Computed values

rhombohedral UCaO₄ by r2SCAN -> computed minimum direct band gap 2.766 eV
C26H8Br2F14N2O4 [P-1] by HSE06+D3(BJ) -> computed minimum direct band gap 2.531 eV, G_H 2.68 GPa, polycrystalline Young's modulus (Hill) 7.30 GPa, ν_H 0.361